Simulation summary

[r2SCAN] LuPdAgSn in F-43m: net magnetization = 0.00 μB per atom
[r2SCAN] CsNi2In9 in P6/mmm: net magnetization = 0.00 μB per atom
[r²SCAN+rVV10] Na2SrHgSb2 in Pmn21: net magnetization = 0.00 μB per atom
[r2SCAN] CaYSn6 in Fm-3m: net magnetization = 0.00 μB per atom
[r2SCAN] DyPt3Be2 in P6/mmm (remark: 4f moments left out): net magnetization = 0.00 μB per atom
[r²SCAN+rVV10] TaSbO4 in Cc: net magnetization = 0.00 μB per atom
[r2SCAN] SnF3 in I4/mmm: net magnetization = 0.00 μB per atom
[r2SCAN] Sr3PbS4 in I4/mmm: net magnetization = 0.00 μB per atom
[r²SCAN+D4] HfTiSe2S4 in Pm: net magnetization = 0.00 μB per atom
[r²SCAN+rVV10] rock-salt thorium monocarbide: net magnetization = 0.00 μB per atom
[r2SCAN] Pa3In4 in P4/mbm (remark: the magnetic order is undecided): net magnetization = 0.28 μB per atom
[r2SCAN] Sc2PdIn in Fm-3m: net magnetization = 0.00 μB per atom
[rev-vdW-DF2] ThSbTe in P4/nmm: net magnetization = 0.00 μB per atom
[r²SCAN+rVV10] La3Sb2Te in Immm: net magnetization = 0.00 μB per atom
[r2SCAN] LaMgIr in P-62m: net magnetization = 0.00 μB per atom
[r²SCAN+rVV10] BaCa(O2)2 in C2/m: net magnetization = 0.00 μB per atom
[PBEsol] CaZrPt in F-43m: net magnetization = 0.00 μB per atom
[r2SCAN] RbLa2CuSe4 in Cmcm: net magnetization = 0.00 μB per atom
[r2SCAN] Ca2ZnAl2Si in P-6m2: net magnetization = 0.00 μB per atom
[r²SCAN+U] CaNiF6 in R-3: net magnetization = 0.00 μB per atom
[r²SCAN+rVV10] Ge4Te3I2 in Cm: net magnetization = 0.00 μB per atom
[optB88-vdW] Hg2NbMoSe4 in Pmm2: net magnetization = 0.00 μB per atom
[r²SCAN+rVV10] Zn2SbBF4 in P2_12_12_1: net magnetization = 0.00 μB per atom
[r2SCAN] BaTa2S4 in Pmc2_1: net magnetization = 0.00 μB per atom
[r²SCAN+rVV10] HgIn in P-3m1: net magnetization = 0.00 μB per atom
[HSE06] Na2Cu2ZrS4 in C2/m: net magnetization = 0.00 μB per atom
[r2SCAN] NaZn4Al in P-6m2: net magnetization = 0.00 μB per atom
[HSE06+D3] CaMgAsI in R-3m: net magnetization = 0.00 μB per atom
[r²SCAN+rVV10] NaAuS2 in C2/m: net magnetization = 0.00 μB per atom
[r²SCAN+rVV10] Rb2AgBiBr6 in Fm-3m: net magnetization = 0.00 μB per atom
[r2SCAN] Sr2MgCd2 in C2/m: net magnetization = 0.00 μB per atom
[r2SCAN] Pd6SiAs2 in P-62m: net magnetization = 0.00 μB per atom